Calculated properties

* Ag2CuSnSe4 (I-42m), neutral Cu-on-Ag antisite, 32-atom cell: GGA-PBEsol density of states within about 0.4 eV of the Fermi level 0.470 states/eV per atom
* InSn3(0001) surface (P63/mmc), t_film = 8.2 Å: GGA-PBEsol calculated band gap 0.0 eV